Simulation summary

Compound, Space group, Case, Functional, Cell volume per atom [A^3/atom]
ZnGa2Te4, Ama2, -, PBE+D3, 30
Ca2CrO6P, "Cmc2_1, #36", -, PBE+U, 14
WAl5, P6322, -, PBE, 15
RbLaIrO4, I4mm, -, MACE-MPA-0 (machine-learned potential), 15
ordered Ta1.5Nb1.5Si2, "Amm2, #38", -1.6% isotropic strain within the (001) plane, r²SCAN, 16
ReSe4Ti, "P-6m2, #187", pressure: 1 GPa, PBE+D3(BJ), 20
AgMo, "Cmmm, #65", -, PBE, 16
NbRu3TaTi, "Pmm2, #25", pressure: 2 GPa, SevenNet-l3i5 (machine-learned potential), 16